Computed values

* dissociation SiH3CH3* → SiH2CH3* + H* on the mixed Ru/Si-terminated RuSi(110) surface (CsCl structure) precovered with 6.2 CO per nm², cell cross-section 0.97 nm^2: harmonic transition-state theory on rev-vdW-DF2 (remark: this method missed its lab check on clean surfaces' barriers) log10 of the backward rate constant in s⁻¹ (300 °C, per site at unit coverages) 4.7, log10 of the reaction probability per collision from the gas (300 °C, if the layer doesn't block it) -0.3
* amorphous indium gallium zinc oxide with an atomic ratio of In:Ga:Zn = 3:2:1, Ga atom (bonded to 4 O; 3.55 Å from the defect) at an O vacancy holding two H (charge +2; as one H on metal and a hydroxyl; the missing O was bonded to 2 In and 2 Ga; nearest metals Ga at 1.7 Å, In at 2.3 Å, In at 2.4 Å, Ga at 2.6 Å and In at 3.5 Å): r2SCAN meta-GGA (remark: not checked against measurements; a learned potential made the glass; without the cell's charged background, about 0.2 eV higher per unit of positive charge; with the core hole its sign may differ) initial-state Ga 1s binding-energy shift (relative to its element's mean in the defect-free film) 0.72 eV, initial-state Ga 1s binding-energy shift (relative to the same atom without the defect) 0.46 eV
* amorphous In-Ga oxide (In:Ga = 3:1), O atom (bonded to 3 In; 2.05 Å from the defect) at interstitial H (charge +1; as a hydroxyl; nearest metals In at 2.4 Å, In at 2.6 Å, Ga at 2.8 Å, In at 2.8 Å and In at 3.0 Å): r2SCAN meta-GGA (remark: not checked against measurements; a learned potential made the glass; includes a lasting rearrangement of the glass; without the cell's charged background, about 0.2 eV higher per unit of positive charge; with the core hole its sign may differ) initial-state O 1s binding-energy shift (relative to its element's mean in the defect-free film) -0.09 eV, initial-state O 1s binding-energy shift (relative to the same atom without the defect) 0.08 eV
* second intermediate in the aqueous cleavage of the Si-Si bond of Si(OH)3-SiH(SiH3)2 (a cluster model of silicon) by HF, 3 further explicit waters, etchant at 1 mol/L, associative path; at this point: with the bond broken and a new group on the center: B3LYP-D4/C-PCM Si-Si distance (bond to the leaving group) 4.179 Å, Si-F distance (new bond) 1.609 Å, angle between the new bond and the bond to the leaving group 102 degrees
* Ru(10-10) bearing 6.5 terrace Cl per nm², etch step *RuCl3 + *Cl → RuCl4(g) (the Ru is an adatom, and takes Cl from the terrace), 0.92 nm^2 surface supercell: RPBE//r2SCAN+rVV10 (remark: not checked against measurements; a structure isn't fully relaxed; its electronic state is in doubt; r2SCAN+rVV10's magnetism here may be an artefact; the open-shell product is less sure) overall barrier (largest rise from any state to a later one, desorption included) 2.60 eV
* Si dangling bond backed by three C near the nitrided SiO2/4H-SiC interface on the polar faces, 0.7 Å into the 4H-SiC from interface 1, the Si face, (0001), of 4H-SiC against nitrided SiO2, total charge 0, reaction: Si• + H2S → Si-SH + H: LC-ωPBE (remark: one path at one site in one model; the bonds that change differ from those named; not checked against measurements) forward barrier 0.08 eV
* wurtzite GaN in P6_3mc, #186, Ge–Cd complex (Ge_Ga–Cd_Ga), charge +1, spin 1/2, about C1 symmetry, nucleus: Cd with 4 N at 2.13 to 2.27 Å, part of the defect, 2.27 Å from the atom with the most spin: r2SCAN on HSE06 geometries net spin on the atom (in its Voronoi cell) 0.035 electrons
* interstitial Ag atom in a-SiO2 with an OH:Si ratio of 1:6, q = -1, midgap Fermi level, mean over the most stable site in each supercell: r2SCAN+rVV10 on r2SCAN geometries (remark: not checked against measurements; the glass is a bond-switching model) solution energy (against bulk Ag) 3.44 eV, solution energy (against a free Ag atom) 0.27 eV